{"compound": "tetragonal NiCuAl2 intermetallic", "space_group": "P4/mmm", "system": "+0.5% (100) biaxial strain", "method": "GGA-PBE", "density of states within about 0.2 eV of the Fermi energy [states/eV per atom]": 0.227, "average Fermi velocity [10⁵ m/s]": 9.219, "strain energy [meV/atom]": 0.340, "average in-plane normal stress (+ tensile, − compressive) [GPa]": 0.896}
{"compound": "bcc indium metal", "method": "RPBE", "density of states within about 0.2 eV of the Fermi energy [states/eV per atom]": 0.485, "average Fermi velocity [10⁵ m/s]": 14.25}